Computed values

| Crystal | Space group | Functional | Result |
|---|---|---|---|
| K₂MnGeSe₄ | I4̄2m, #121 | r²SCAN+rVV10 | Vzz at the K nucleus 2.50 ×10²¹ V/m²; asymmetry parameter of the electric field gradient at K 0.37; magnitude of the K quadrupole coupling constant 3.64 MHz; highest nuclear quadrupole resonance frequency of potassium 1.86 MHz; Vzz at the Mn nucleus -2.91 ×10²¹ V/m²; asymmetry parameter of the electric field gradient at Mn 0.00 |
| Rh₂NiGa | P4/mmm, #123 | r2SCAN | average QTAIM charge of Rh -0.46 e; average QTAIM charge of Ni 0.26 e; average QTAIM charge of Ga 0.66 e |
| Sc₂ZrCo₉ | R3̄m, #166 | r²SCAN+SOC | magnetocrystalline anisotropy constant 3.04 MJ/m³; magnetocrystalline anisotropy energy 0.33 meV per magnetic atom; magnetocrystalline anisotropy field μ₀H_A 8.7 T; magnetic hardness parameter √(K/(μ₀M_s²)) 2.22; theoretical (BH)_max 154 kJ/m³; spin magnetization μ₀M 0.88 T |
| Mg₂Ir₆B | Fm3̄m, #225 | r2SCAN | CIE 1976 lightness 84; a* coordinate in CIELAB color space -4; b* (CIELAB color) 10; chroma (C*ab) 11 |
| Y2PtAl6Si4 | R-3m | r2SCAN | closest Al–Si contact distance 2.49 angstrom; closest Pt–Al contact distance 2.52 angstrom; closest Y–Si contact distance 2.94 angstrom |
| Pt(NO₃)₂ (platinous nitrate) | P2₁/c, #14 | r²SCAN+rVV10 | C11 34.0 GPa; C12 25.1 GPa; C13 22.7 GPa; C22 53.8 GPa; C23 52.2 GPa; C33 96.9 GPa |
| CeSeCl | P21/c | r²SCAN+rVV10 | mean Bader atomic volume of cerium 20.9 Å^3; mean Bader atomic volume of selenium 35.1 Å^3; mean Bader atomic volume of chlorine 32.0 Å^3 |
| Ni₆Ge₂B | P6̄2m, #189 | r2SCAN | intensity reflection coefficient at 450 nm 48 %; intensity reflection coefficient at 550 nm 53 %; intensity reflection coefficient at 633 nm 55 %; intensity reflection coefficient at 650 nm 54 % |
| In2HfF11 | Ibam | r2SCAN | Vzz at the In nucleus -6.22 ×10²¹ V/m²; asymmetry parameter of the electric field gradient at In 0.68; magnitude of the In quadrupole coupling constant 116 MHz; highest nuclear quadrupole resonance frequency of indium 18.6 MHz; Vzz at the Hf nucleus 16.7 ×10²¹ V/m²; asymmetry parameter of the electric field gradient at Hf 0.58 |
| SrPt2Al3 | C2/m | r2SCAN | average QTAIM charge of Sr 1.39 e; average QTAIM charge of Pt -3.19 e; average QTAIM charge of Al 1.66 e |
| Ca₂RuO₄ (dicalcium ruthenate) | I4/mmm, #139 | r2SCAN | imaginary part of the interband dielectric function at 3 eV 2.3; imaginary part of the interband dielectric function at 5 eV 2.8 |
| ordered AgIn₀.₅Ga₀.₅ | R3̄m, #166 | r2SCAN | mean Bader atomic volume of silver 19.3 Å^3; mean Bader atomic volume of indium 20.5 Å^3; mean Bader atomic volume of gallium 16.7 Å^3 |
| C₁₅H₁₅ClO₆ | P2₁, #4 | r²SCAN+rVV10 | calculated minimum vertical gap between the valence and conduction bands 4.41 eV |
| Rb₂SrPb₂S₄ | C2/m, #12 | r²SCAN+rVV10 shifted to the HSE06 gap | index of refraction at 589 nm along a principal axis tilted 14° from a 2.46; refractive index (589 nm, 42° from c) 2.69; index of refraction along b at a wavelength of 589 nm 2.77 |
| SrCa2Au4 | Immm | r2SCAN | E_form -0.84 eV atom⁻¹ |
| C₃₀H₃₈O₆ | P1̄, #2 | r²SCAN+rVV10 shifted to the HSE06 gap | index of refraction at 589 nm along a principal axis tilted 57° from a 1.54; index of refraction at 589 nm along a principal axis tilted 33° from a 1.79; n (λ = 589 nm, E at 25° to b) 2.37 |